Simulation summary

BaSrZr$_2$S$_6$ (P-6m2, hexagonal) (pressure: 8 GPa) was studied in PET-OMAD-S (machine-learned potential), where its V/N equals 20.9 Å^3/atom.
Within PBEsol, NbW2Al6 (C222) is found to have a V/N of 15.6 Å^3/atom.
ScAlBN$_3$ (P3m1, trigonal) was studied in PBE, where its V/N equals 10.4 Å^3/atom.
Sn$_2$Pb$_3$Ge$_5$ (I-4m2, tetragonal) was studied in PBEsol, where its V/N equals 30.4 Å^3/atom.
Ir$_2$CoNi$_5$Si$_8$ (Pm, monoclinic) (pressure: 6 GPa) was studied in PBE, where its V/N equals 12.4 Å^3/atom.
MoNbAl$_4$ (P2, monoclinic) (pressure: 10 GPa) was studied in PBE, where its V/N equals 15.2 Å^3/atom.
Within SevenNet-l3i5 (machine-learned potential), RuNiAl$_3$ (I4mm, tetragonal) (+1% (110) biaxial strain) is found to have a V/N of 13.5 Å^3/atom.
Li3SrInTe4 (No. 215) was studied in PBE, where its V/N equals 34.5 Å^3/atom.